We ran HSE06 on N on O's site in amorphous Ga-Zn oxide (Ga:Zn = 1:1) (at an O site originally bonded to Ga at 1.83 Å, Ga at 1.84 Å, Zn at 1.98 Å) (remark: a learned potential made the glass; not checked against measurements, and a related check on crystals missed; a single hole may be bound too weakly; one site in one model) and found that its defect correlation energy U_eff is 1.20 eV.

When interstitial H near the orthorhombic Hf₀.₅Zr₀.₅O₂(100)/amorphous Al₂O₃ interface (distance to interface 2 = 2.5 Å, in a-Al₂O₃, CN(O) = 1 at q = +1, CN(Al) = 2 at q = -1) is calculated with r²SCAN (remark: one site in one model; the same calculation in HSE06 missed its lab check), the defect effective U parameter centered on charge state 0 is -4.02 eV.

When substitutional N on the O site in amorphous In-Zn-O (In:Zn = 1:1) (O site with Zn–O = 1.93 Å and In–O = 2.11, 2.13, 2.62 Å before defect formation) is calculated with r²SCAN (remark: a learned potential made the glass; not checked against measurements, and a related check on crystals missed; a single hole may be bound too weakly; one site in one model), the defect correlation energy U_eff is 0.30 eV.

We ran HISS on substitutional N on the O site in amorphous In-Zn-O (In:Zn = 1:3) (O site originally coordinated by three Zn at 1.98, 2.03 and 2.04 Å and one In at 2.06 Å) (remark: a learned potential made the glass; not checked against measurements, and a related check on crystals missed; a single hole may be bound too weakly; one site in one model) and found that its defect correlation energy U_eff is -0.13 eV.

We ran HISS on V_O near the SiO₂/Si₀.₇₅Ge₀.₂₅(001) interface, Si₀.₇₅Ge₀.₂₅ strained to Si (a-SiO₂ side, 2.1 Å from interface 2, site with 2 Si nearest neighbors) (remark: one site in one model; the same calculation in HSE06 missed its lab check) and found that its defect effective U parameter centered on charge state +1 is -1.52 eV.

When an O vacancy near the interface of Al2O3 on Al0.25Ga0.75N(0001) (1.7 Å into the amorphous Al2O3 from interface 2, the N face, (000-1), of Al0.25Ga0.75N against Al2O3, at a site bonded to 3 Al) is calculated with TASK (remark: one site in one model; the defect moves or rebonds away from this site; a lower structure may be missing; the same calculation in HSE06 missed its lab check), the defect effective U parameter centered on charge state +1 is -1.61 eV.

We ran DD-PBE0 on N on O's site in amorphous In-Ga-Zn oxide (In:Ga:Zn = 1:3:2) (at an O site originally bonded to Ga at 1.87 Å, Ga at 1.87 Å, Ga at 1.88 Å) (remark: a learned potential made the glass; not checked against measurements, and a related check on crystals missed; a single hole may be bound too weakly; one site in one model) and found that its defect correlation energy U_eff is 0.84 eV.

When O at an interstitial site in a-InGaZnO₄ (peroxo site, q = 0 geometry: d(O–Ga) = 1.88 Å, d(O–Zn) = 2.07 Å, d(O′–Zn) = 2.00 and 2.22 Å) is calculated with DD-PBE0 (remark: a learned potential made the glass; not checked against measurements, and a related check on crystals missed; a single hole may be bound too weakly; one site in one model; includes a lasting rearrangement of the glass), the defect correlation energy U_eff is -0.90 eV.

When interstitial H at the interface between SiO₂ and Si₀.₅Ge₀.₅(001) strained to the Si lattice (1.8 Å from interface 1 in a-SiO₂, bonded to 1 Si for q = +1 and to 1 Si for q = -1) is calculated with HSE06 (remark: one site in one model; this method missed its lab check), the defect effective U parameter centered on charge state 0 is 0.58 eV.

When N occupying the oxygen site in amorphous 5:1:6 In-Ga-Zn oxide (originally fourfold-coordinated O site, 1.99 Å to Zn, 2.05 Å to In, 2.12 Å to Zn, 2.31 Å to In) is calculated with HSE06 (relaxed in HSE06) (remark: a learned potential made the glass; not checked against measurements, and a related check on crystals missed; one site in one model), the defect correlation energy U_eff is 1.19 eV.

We ran HSE06 on interstitial H atom in the vicinity of the a-HfO₂/a-InGaZn₄O₇ interface (distance to interface 2 = 5.8 Å, in a-HfO₂, CN(O) = 1 at q = +1, CN(Hf) = 2 at q = -1) (remark: one site in one model; its depth differs with its charge; this method missed its lab check) and found that its defect effective U parameter centered on charge state 0 is -3.94 eV.

When interstitial oxygen in amorphous gallium zinc oxide (Ga:Zn = 2:1) (site forming a peroxide O–O dimer in charge state 0, first O bound to Ga (2.04 Å) and Ga (2.21 Å), second to Zn (1.94 Å) and Ga (2.03 Å)) is calculated with HISS (remark: a learned potential made the glass; not checked against measurements, and a related check on crystals missed; a single hole may be bound too weakly; one site in one model), the defect correlation energy U_eff is -0.53 eV.

We ran HSE06 (relaxed in HSE06) on N occupying the oxygen site in amorphous 1:1:2 In-Ga-Zn oxide (O site with Zn–O = 1.97 Å and In–O = 2.12, 2.17, 2.30 Å before defect formation) (remark: a learned potential made the glass; not checked against measurements, and a related check on crystals missed; one site in one model) and found that its defect correlation energy U_eff is -0.30 eV.

We ran HSE06 on O interstitial in amorphous In-Ga-Zn-O (In:Ga:Zn = 3:1:1) (site optimized at q = 0 to a peroxide unit, with In neighbors 2.26, 2.29 and 2.31 Å from one O and 2.27 and 2.28 Å from the other) (remark: a learned potential made the glass; not checked against measurements, and a related check on crystals missed; a single hole may be bound too weakly; one site in one model) and found that its defect correlation energy U_eff is -0.40 eV.

We ran HISS on substitutional Si at the C site near the interface between SiO₂ and the polar faces of 4H-SiC (SiO₂ on C-face 4H-SiC(0001̄), interface 2, 3.0 Å deep in the 4H-SiC, site with 4 Si neighbours) (remark: one site in one model; the same calculation in HSE06 missed its lab check) and found that its defect effective U parameter centered on charge state 0 is 3.47 eV and its defect effective U parameter centered on charge state -1 is -0.51 eV.

When O vacancy in the vicinity of the a-Al₂O₃/a-HfO₂ interface (a-HfO₂ side, 3.0 Å from interface 2, site with 2 Hf nearest neighbors) is calculated with HISS (remark: one site in one model; a lower structure may be missing; the same calculation in HSE06 missed its lab check), the defect effective U parameter centered on charge state +1 is 0.48 eV.

When three-coordinated Si defect (2 × Si, 1 × O neighbors) near the interface of Si(001) with HfO₂ (0.6 Å into the silicon from its lower (001) interface with HfO₂ (interface 2)) is calculated with TASK (remark: one site in one model; the same calculation in HSE06 failed its lab check), the defect effective U parameter centered on charge state 0 is 0.96 eV.

We ran r²SCAN on interstitial O in amorphous In-Ga-Zn oxide (In:Ga:Zn = 1:3:6) (at a site where it rests at charge 0 as a peroxide ion, with O bonded to Zn at 1.97 Å, In at 2.19 Å, and O bonded to Ga at 1.86 Å, Zn at 2.13 Å, Zn at 2.23 Å) (remark: a learned potential made the glass; not checked against measurements, and a related check on crystals missed; a single hole may be bound too weakly; one site in one model; a lower form of another sort isn't counted) and found that its defect correlation energy U_eff is -0.48 eV.

We ran HSE06 on an interstitial O₂ molecule in a-InGaZnO of composition In:Ga:Zn = 2:1:3 (mean over sites next to voids) (remark: a learned potential made the glass; not checked against measurements, and a related check on crystals missed) and found that its defect correlation energy U_eff is 0.14 eV.

When N on O's site in amorphous In-Ga-Zn oxide (In:Ga:Zn = 1:4:1) (at an O site originally bonded to Ga at 1.85 Å, Ga at 1.90 Å, Ga at 2.13 Å, Zn at 2.20 Å) is calculated with DD-PBE0 (remark: a learned potential made the glass; not checked against measurements, and a related check on crystals missed; a single hole may be bound too weakly; one site in one model; includes a lasting rearrangement of the glass), the defect correlation energy U_eff is -0.44 eV.

We ran TASK on oxygen vacancy (V_O) close to the interface between amorphous SiO₂ and amorphous InGaZnO₄ (model 2) (a-SiO₂ side, 4.4 Å from interface 1, site with 2 Si nearest neighbors) (remark: one site in one model; a nearby site is lower; a lower state of another sort isn't counted; not converged with the cell's size; the same calculation in HSE06 missed its lab check) and found that its defect effective U parameter centered on charge state +1 is -0.69 eV.

We ran HISS on a Ge dangling bond (backed by three Ge) near the interface of GeO2 on Ge(001) (0.8 Å into the Ge from interface 1) (remark: one site in one model; the same calculation in HSE06 failed its lab check on Si and SiC) and found that its defect effective U parameter centered on charge state 0 is 0.62 eV.

We ran HISS on an O vacancy near the interface of amorphous Al2O3 on amorphous SiO2 (5.9 Å into the amorphous SiO2 from interface 2, at a site bonded to 2 Si) (remark: one site in one model; not converged with the cell's size; the same calculation in HSE06 missed its lab check) and found that its defect effective U parameter centered on charge state +1 is -2.25 eV.

When interstitial O in amorphous In-Ga-Zn oxide (In:Ga:Zn = 5:1:3) (at a site where it rests at charge 0 as a peroxide ion, with O bonded to In at 2.15 Å, In at 2.15 Å, Ga at 2.33 Å, and O bonded to Ga at 1.91 Å, In at 2.51 Å) is calculated with HSE06 (remark: a learned potential made the glass; not checked against measurements, and a related check on crystals missed; a single hole may be bound too weakly; one site in one model), the defect correlation energy U_eff is -0.61 eV.